Computed values

formula  space group  case  theory  enthalpy of formation [eV/atom]  lab value
cubic germanium telluride  -  -  r²SCAN+D4  -0.01  GeTe (R3m): formation enthalpy -7.8 kcal/mol (298 K)
Rb₄Tl₄SrO₅  #139  -  r²SCAN+rVV10  -1.20  -
Cr₃Co₃SiAs₂  #189  -  GGA-PBE  -0.26  -
AgP₂O₆  #14  -  r²SCAN  -1.81  -
Al₂SbAs  #115  -  HSEsol  -0.40  -
zinc metavanadate  #5  -  r²SCAN+U  -2.16  -
Cr2Be3Ga  R-3m  no spin  r²SCAN  -0.02  -
CsSc(SeO3)2  R-3m  -  GGA-PBE  -1.74  -
BaBe₂SiAs  #107  -  GGA-PBE  -0.29  -
florenskyite (TiFeP)  -  -  r²SCAN  -0.99  -
LaMn₆O₁₂  #148  -  r²SCAN+U  -2.13  -
K₂AgTaSe₄  #70  -  HSEsol  -1.03  -